Simulation summary

When Ca2AsPS6 in R3 is calculated with r2SCAN+D3(BJ), the E_f is -1.17 eV atom⁻¹.
When TaVN₂ in Pmn2₁, #31 is calculated with PET-MAD-S 1.6 (machine-learned potential), the E_f is -0.94 eV atom⁻¹.